DFT results

According to r2SCAN, initial state alone, Pd4Se in #114 (element: Pd) has a mean initial-state EB(Pd 3d5/2) of 335.03 eV and a maximum Pd 3d5/2 BE difference between sites (initial-state estimate) of 0.00 eV.